Simulation summary

HSE06 gives L12 Pt3Pb [Pm-3m] a ΔHf of -0.26 eV per atom.

SevenNet-l3i5 (machine-learned potential) gives Hf₃C₂N [I4/mmm] a ΔHf of -1.32 eV per atom.

r2SCAN predicts that Ge₇S₂Se₂Te₃ [R3̄m] has a ΔHf of -0.06 eV per atom.

HSE06 gives V₄Ti₂CN₅ [P3m1] a ΔHf of -1.16 eV per atom.

TM predicts that KCu2BiCl6 [R-3] has a ΔHf of -0.98 eV per atom.

Measurements on ZrSiO4 (tetragonal, I41/amd) find a formation enthalpy of -486.4 kcal/mol (298 K). PBEsol predicts that ZrSiO4 [I-4m2] has a ΔHf of -2.96 eV per atom.

SevenNet-0 (machine-learned potential) gives Au₃Cd₂Si [R3̄m] (remark: doubtful: it relaxed to a cell whose proportions differ from the given one's by over 8%) a ΔHf of -0.16 eV per atom.

HSE06 gives Pt7Al [Fm-3m] (remark: doubtful: it includes the strain energy of another functional's geometry) a ΔHf of -0.41 eV per atom.

vdW-DF2 gives ordered Cd₀.₂₅Zn₀.₇₅O [P4̄m2] a ΔHf of -1.57 eV per atom.

PET-MAD-S 1.6 (machine-learned potential) gives Be₄Ra₂AsP₃ [Amm2] a ΔHf of -0.76 eV per atom.

WC predicts that In₂GaBP₄ [Amm2] (remark: doubtful: it includes the strain energy of another functional's geometry) has a ΔHf of -0.07 eV per atom.

HSE06 gives Au₂AgPd₉ [P3̄m1] a ΔHf of -0.08 eV per atom.

HSE06 gives W₃NbTi₂N₆ [R3] (remark: doubtful: it includes the strain energy of another functional's geometry) a ΔHf of -0.83 eV per atom.

r2SCAN predicts that PbK₂F₂Cl₂ [I4/mmm] has a ΔHf of -2.30 eV per atom.

AM05 gives Cd2Zn2STe3 [P3m1] a ΔHf of -0.30 eV per atom.

RPA@r2SCAN predicts that ordered Ba₀.₅Ca₀.₅S [R3̄m] has a ΔHf of -2.47 eV per atom.

WC predicts that NaBiS2 [Pm] has a ΔHf of -0.76 eV per atom.

PBEsol gives GaAuSe₂ [R3̄m] a ΔHf of -0.23 eV per atom.

PBEsol predicts that YMgLa2 [Fm-3m] has a ΔHf of 0.03 eV per atom.

r2SCAN+rVV10+SOC predicts that PbRhAgS₄ [Imma] (remark: doubtful: it includes the strain energy of another functional's geometry) has a ΔHf of -0.43 eV per atom.

vdW-DF-C09 predicts that MgSrAu2Zn2 [P-3m1] has a ΔHf of -0.50 eV per atom.

rVV10 predicts that Zr₂TiS₆ [C2/m] has a ΔHf of -1.60 eV per atom.

AM05 predicts that SnZnCd [P6₃mc] has a ΔHf of 0.10 eV per atom.

r2SCAN predicts that ZrCu₂P₂ [P3̄m1] has a ΔHf of -0.78 eV per atom.